Calculated properties

Task: estimate the hybrid DFT (HSE06) result for hexagonal TiS (P6̄m2) (applied [11̄00]–[0001] shear of +0.75%).
Answer: density of states within about 0.2 eV of the Fermi level 0.102 states/eV per atom, energy relative to the unstrained cell 0.403 meV/atom and shear stress 1.190 GPa

Task: estimate the MACE-MPA-0 (machine-learned potential) result for tetragonal ZnIn₂SnN₄ (I4̄).
Answer: lowest optical phonon at the zone centre (negative if imaginary) 118.4 cm⁻¹

Task: estimate the DFT-PBEsol result for Mg5S4Te (I-4).
Answer: shear modulus (Hill average) 16.40 GPa, Young's modulus (Hill average) 44.54 GPa, elastic constant C11 69.94 GPa, elastic constant C12 40.62 GPa, elastic constant C13 46.43 GPa and elastic constant C33 64.39 GPa

Q: What does DFT (r2SCAN) give for orthorhombic MgPt₅ (Cmmm)?
A: The density of states within about 0.2 eV of the Fermi level is 0.747 states/eV per atom.